Simulation summary

Q: What does HISS give for the (110) face of tetragonal Mn₂Ga₃ (No. 83) (8.5 Å film) (remark: doubtful: it includes the strain energy of another functional's geometry)?
A: The surface energy σ is 0.9 J/m².

Task: estimate the r2SCAN result for the (11-20) surface of MgCd2Zn2Se5 (R3m) (4.1 Å film).
Answer: surface energy σ 0.3 J/m²

Q: What does r2SCAN+SOC give for the (100) surface of FrAgS (Cmcm) (10.7 Å film) (remark: doubtful: it includes the strain energy of another functional's geometry)?
A: The surface energy σ is 0.2 J/m².

Task: estimate the r2SCAN result for the (100) face of orthorhombic ScNbPt₂Sn₂ (No. 31) (8.8 Å film).
Answer: surface energy σ 1.8 J/m²

Q: What does rMS-RPBEl give for the (100) face of tetragonal Mg₃Ge₂ (No. 96) (8.0 Å film) (remark: doubtful: it includes the strain energy of another functional's geometry)?
A: The surface energy σ is 0.6 J/m².

Task: estimate the HSE06 result for the (001) face of monoclinic IrBiO₄ (No. 14) (3.7 Å film) (remark: doubtful: it includes the strain energy of another functional's geometry).
Answer: surface energy σ 0.4 J/m²

Q: What does PET-OMat-S (machine-learned potential) give for the (100) surface of ScGe2 (Cmcm) (3.9 Å film)?
A: The surface energy σ is 1.2 J/m².

Q: What does HSE06 give for the (112̄0) face of trigonal Sr₆Rh₂Ag (No. 162) (11.0 Å film) (remark: doubtful: it includes the strain energy of another functional's geometry)?
A: The surface energy σ is 0.6 J/m².

Q: What does r2SCAN+SOC give for the (101) surface of Zr4CoGa (P4/mcc) (6.2 Å film) (remark: doubtful: it includes the strain energy of another functional's geometry)?
A: The surface energy σ is 1.8 J/m².

Q: What does r2SCAN+SOC give for the (001) face of monoclinic Au₃Cu₂ (No. 12) (8.9 Å film) (remark: doubtful: it includes the strain energy of another functional's geometry)?
A: The surface energy σ is 1.2 J/m².
Measurements on Cu0.4Au0.6 (alloy) find a mean surface energy of 0.91 J/m² (1123 K).

Task: estimate the PBEsol result for the (110) face of tetragonal Sr₂MgAu (No. 123) (8.1 Å film).
Answer: surface energy σ 0.6 J/m²

Task: estimate the PET-OMat-S (machine-learned potential) result for the (101) face of tetragonal V₄MoIr₅ (No. 123) (8.1 Å film).
Answer: surface energy σ 2.7 J/m²

Q: What does HSEsol give for the (001) surface of Pd5AuAl6 (P2/m) (19.5 Å film) (remark: doubtful: it includes the strain energy of another functional's geometry)?
A: The surface energy σ is 1.5 J/m².

Task: estimate the r2SCAN result for the (100) face of tetragonal Pt₄ZnAl₃ (No. 139) (4.0 Å film).
Answer: surface energy σ 1.7 J/m²

Task: estimate the PBEsol result for the (110) face of orthorhombic Ag₂HgGeSe₂Te₂ (No. 42) (6.1 Å film) (remark: doubtful: the cells may differ in a second way, such as a distortion that only some of them made, so their differences needn't come from the stated change).
Answer: surface energy σ 0.4 J/m²

Q: What does SCAN+rVV10 give for the (101) face of tetragonal MoCu (No. 123) (8.7 Å film) (remark: doubtful: it includes the strain energy of another functional's geometry)?
A: The surface energy σ is 2.5 J/m².

Q: What does SevenNet-l3i5 (machine-learned potential) give for the (112̄0) face of trigonal LaTiNi₂Ge₂ (No. 164) (6.1 Å film)?
A: The surface energy σ is 1.2 J/m².

Q: What does MACE-MPA-0 (machine-learned potential) give for the (001) surface of BaPdZn2 (Cmcm) (15.1 Å film)?
A: The surface energy σ is 0.7 J/m².

Task: estimate the HSE06 result for the (100) surface of SrAu2SiSe4 (I222) (16.4 Å film).
Answer: surface energy σ 0.3 J/m²

Q: What does PET-MAD-S 1.6 (machine-learned potential) give for the (010) face of orthorhombic BaPd₂Al₅ (No. 71) (14.6 Å film)?
A: The surface energy σ is 1.2 J/m².

Q: What does PBEsol give for the (110) face of tetragonal Y₄ScCu₅ (No. 123) (4.8 Å film)?
A: The surface energy σ is 1.2 J/m².

Q: What does optB86b-vdW give for the (112̄0) face of rhombohedral PtNiF₂ (No. 166) (8.4 Å film) (remark: doubtful: it includes the strain energy of another functional's geometry)?
A: The surface energy σ is 0.8 J/m².

Q: What does r2SCAN give for the (100) surface of Cd2SnGeP4 (I-4) (14.5 Å film)?
A: The surface energy σ is 0.8 J/m².

Q: What does rev-vdW-DF2 give for the (110) face of cubic RuCuZn₂ (No. 225) (8.3 Å film) (remark: doubtful: it includes the strain energy of another functional's geometry)?
A: The surface energy σ is 1.6 J/m².

Task: estimate the HSE06 result for the (101̄1) face of rhombohedral Mg₃Zr₂ (No. 166) (11.0 Å film) (remark: doubtful: it includes the strain energy of another functional's geometry).
Answer: surface energy σ 1.3 J/m²

Task: estimate the r2SCAN+rVV10 result for the (010) face of orthorhombic sodium nickel oxide (No. 59) (4.5 Å film).
Answer: surface energy σ 0.7 J/m²

Task: estimate the r2SCAN+D3(BJ) result for the (010) face of monoclinic strontium metavanadate (No. 12) (3.6 Å film).
Answer: surface energy σ 0.7 J/m²

Q: What does HISS give for the (010) face of monoclinic TiWNi₂Si₂ (No. 11) (3.6 Å film) (remark: doubtful: it includes the strain energy of another functional's geometry)?
A: The surface energy σ is 2.6 J/m².

Task: estimate the HSE06 result for the (110) face of tetragonal Zr₂NbAg (No. 123) (4.8 Å film) (remark: doubtful: it includes the strain energy of another functional's geometry).
Answer: surface energy σ 1.7 J/m²

Q: What does r2SCAN give for the (100) face of tetragonal ThFe₂Si₂ (No. 139) (4.0 Å film) (remark: doubtful: it includes the strain energy of another functional's geometry)?
A: The surface energy σ is 2.0 J/m².

Task: estimate the PBEsol result for the (100) face of monoclinic HfWS₄ (No. 4) (11.3 Å film).
Answer: surface energy σ 0.6 J/m²

Task: estimate the MS-B86bl result for the (010) surface of Au3In2Sn (P21/m) (5.8 Å film) (remark: doubtful: it includes the strain energy of another functional's geometry).
Answer: surface energy σ 0.5 J/m²